Calculated properties

- Sn2PbGe3Te6 (P1): DFT-PBEsol (remark: doubtful: the gap is so narrow that the bands may be inverted) harmonic average of the effective mass of holes over crystal directions 0.346 m0
- Pb2Ge3SeTe4 (No. 44): DFT (LDA) harmonic average of the effective mass of holes over crystal directions 0.251 m0
- B2NP (No. 115): DFT (r2SCAN) harmonic average of the effective mass of holes over crystal directions 0.276 m0
- ordered PbS0.2Se0.8 (No. 12): hybrid DFT (HSE06) (remark: doubtful) harmonic average of the effective mass of holes over crystal directions 0.134 m0
- Pb4CdTe5 (I4/mmm): DFT (r2SCAN) (remark: doubtful) harmonic average of the effective mass of holes over crystal directions 0.170 m0
- Ag2BiGaO4 (No. 164): DFT (LDA) harmonic average of the effective mass of holes over crystal directions 1.698 m0
- KBC (No. 194): DFT (r2SCAN) harmonic average of the effective mass of holes over crystal directions 0.528 m0
- Pb3CdS2Se2 (R3m): DFT-PBEsol harmonic average of the effective mass of holes over crystal directions 0.244 m0, GH 24.70 GPa, Young's modulus E in the Hill approximation 65.34 GPa, elastic stiffness c11 90.23 GPa, elastic stiffness c12 46.34 GPa